Computed values

Calculations on ordered In₀.₅Ga₀.₅O (space group R3̄m) with HSE06 yield a density of 7.13 g/cm³ and an energy above competing phases of 82 meV/atom.

With r²SCAN+rVV10, we obtain for HgY₃Te₂ (space group Immm) a density of 6.98 g/cm³, an energy above competing phases of 9 meV/atom, a cohesive energy of 4.39 eV/atom and a states at Fermi level of 0.38 per eV per atom.

Calculations on NbSiO₄ (space group I4₁/amd) with r2SCAN yield a density of 4.80 g/cm³, an energy above competing phases of 101 meV/atom and a cohesive energy of 6.55 eV/atom.

With r²SCAN+rVV10, we obtain for La₄GeTe₃ (space group Pm3̄m) a density of 6.36 g/cm³, an energy above competing phases of 45 meV/atom, a cohesive energy of 5.23 eV/atom and a states at Fermi level of 0.43 per eV per atom.

Calculations on InCd₂AgS₄ (space group I4̄2m) with r²SCAN+rVV10 yield a density of 4.85 g/cm³, an energy above competing phases of 5 meV/atom and a cohesive energy of 3.25 eV/atom.

Calculations on ilmenite cadmium metastannate (space group R3̄) with r²SCAN+U yield a density of 7.13 g/cm³ and an energy above competing phases of 1 meV/atom. Experimentally, CdSnO3 (perovskite type, Pnma) has a density of 7.615 g/cm³ (X-ray cell volume).

With r²SCAN+U, we obtain for CoBa₂O₄ (space group P2₁/c) a density of 5.56 g/cm³ and an energy above competing phases of -19 meV/atom.

Calculations on cadmium oxyorthosilicate (space group P4/nmm) with r2SCAN yield a density of 6.35 g/cm³, an energy above competing phases of 1 meV/atom and a cohesive energy of 4.34 eV/atom.

Calculations on WBi₆O₁₂ (space group R3̄) with r2SCAN yield a density of 9.19 g/cm³, an energy above competing phases of 13 meV/atom and a cohesive energy of 4.47 eV/atom.

With r²SCAN+rVV10, we obtain for SnHg₂Se₄ (space group I4̄) a density of 7.05 g/cm³, an energy above competing phases of 12 meV/atom and a cohesive energy of 2.57 eV/atom. In experiments on it, the density is 7.03 g/cm³ (thiogallate (defect chalcopyrite)).

Calculations on metamunirite (sodium vanadium trioxide) with r2SCAN yield a density of 2.96 g/cm³, an energy above competing phases of 10 meV/atom and a cohesive energy of 5.35 eV/atom. As measured, it has a density of 2.92 g/cm³ (β, metamunirite, calculated from unit cell, X-ray).

Calculations on Sn₆Fe₃Mn₃Er (space group P6mm) with r2SCAN yield a density of 8.46 g/cm³, an energy above competing phases of 37 meV/atom and a states at Fermi level of 0.52 per eV per atom.

Calculations on KPt2Ge2 (space group C2/c) with r2SCAN yield a density of 8.36 g/cm³, an energy above competing phases of -22 meV/atom, a cohesive energy of 4.52 eV/atom and a states at Fermi level of 0.31 per eV per atom.

Calculations on chalcopyrite CuBSe2 (space group I-42d) with rev-vdW-DF2 yield a density of 5.64 g/cm³ and an energy above competing phases of 41 meV/atom.

Calculations on Sn₂MgAs₂ (space group R3̄m) with r²SCAN+rVV10 yield a density of 5.76 g/cm³, an energy above competing phases of 38 meV/atom, a cohesive energy of 3.26 eV/atom and a states at Fermi level of 0.22 per eV per atom.

With r2SCAN, we obtain for germanous oxide (space group P2₁2₁2₁) a density of 4.77 g/cm³, an energy above competing phases of 190 meV/atom and a cohesive energy of 4.53 eV/atom.

With r2SCAN, we obtain for CoZr₄N₂ (space group Cmcm) a density of 7.14 g/cm³, an energy above competing phases of 1 meV/atom, a cohesive energy of 6.54 eV/atom and a states at Fermi level of 0.41 per eV per atom.

Calculations on BiNd₂O₂ (space group I4/mmm) with r2SCAN yield a density of 7.83 g/cm³, an energy above competing phases of -89 meV/atom and a states at Fermi level of 0.14 per eV per atom.

Calculations on VZrF₆ (space group Fm3̄m) with r2SCAN yield a density of 3.15 g/cm³, an energy above competing phases of 0 meV/atom and a cohesive energy of 5.62 eV/atom.

Calculations on PdRh₃La₆ (space group P2₁/m) with r2SCAN yield a density of 7.10 g/cm³, an energy above competing phases of 21 meV/atom, a cohesive energy of 5.08 eV/atom and a states at Fermi level of 0.76 per eV per atom.

With r²SCAN+rVV10, we obtain for ordered HgTe₀.₈S₀.₂ (space group P3m1) a density of 7.81 g/cm³, an energy above competing phases of 41 meV/atom, a cohesive energy of 1.82 eV/atom and a states at Fermi level of 0.03 per eV per atom.

With r²SCAN+rVV10, we obtain for MgIn2Te4 (space group I-4) a density of 5.15 g/cm³, an energy above competing phases of -11 meV/atom and a cohesive energy of 3.05 eV/atom. Experiment gives MgIn2Te4 (β-Cu2HgI4 type, I-42m) a density of 5.39 g/cm³.

Calculations on Ga₂AgAsSe₂ (space group I4̄m2) with r²SCAN+rVV10 yield a density of 5.56 g/cm³, an energy above competing phases of 24 meV/atom and a cohesive energy of 3.40 eV/atom.

With r2SCAN, we obtain for Y2MgGa2 (space group P4/mbm) a density of 4.86 g/cm³, an energy above competing phases of 18 meV/atom, a cohesive energy of 3.76 eV/atom and a states at Fermi level of 0.58 per eV per atom.